1. AlGa3AsP3 in R3m: PBEsol hole effective mass (harmonic mean over directions) 0.213 mₑ
2. BiSBr, two-dimensional crystal, +0.75% in-plane biaxial strain: PBE (remark: doubtful) hole effective mass (harmonic mean over directions) 0.291 mₑ
3. Sr2LaNbO6 in Pmm2, +3% biaxial strain in the (001) plane, other dimensions held: PBEsol (remark: doubtful) hole effective mass (harmonic mean over directions) 3.692 mₑ
4. tetragonal WTeMo₂O₁₂ in P4, biaxially strained by -1.5% in the (100) plane: PBEsol (remark: doubtful) hole effective mass (harmonic mean over directions) 1.768 mₑ
5. monoclinic Ba₂SrTi₃O₉ in Cm, biaxially strained by +0.5% in the (001) plane: PBE+U (remark: doubtful) hole effective mass (harmonic mean over directions) 1.157 mₑ, strain-induced change in total energy 0.750 meV per atom, mean biaxial stress (tension positive) 1.806 GPa
6. tetragonal ordered GeHf₀.₅Zr₀.₅O₃ in P4mm: PBE hole effective mass (harmonic mean over directions) 0.743 mₑ
7. β-NaAsF₆, using the NaPF₆ cell parameters: PBEsol (remark: doubtful) hole effective mass (harmonic mean over directions) 4.370 mₑ
8. rhombohedral InGaZnO₄ in R3m, +1.6% equibiaxial strain in (0001), other strain components zero: PBE (remark: doubtful) hole effective mass (harmonic mean over directions) 0.951 mₑ
9. orthorhombic YGa₂N₃ in Immm: WC (remark: doubtful) hole effective mass (harmonic mean over directions) 0.626 mₑ
10. tetragonal ScNbO₄ in P4̄m2, at p = 4 GPa: PBE hole effective mass (harmonic mean over directions) 1.327 mₑ
11. InGaSe2, sheet: r2SCAN hole effective mass (harmonic mean over directions) 3.398 mₑ
12. Pb2ZnSSe2 in I-4m2: PBE hole effective mass (harmonic mean over directions) 0.592 mₑ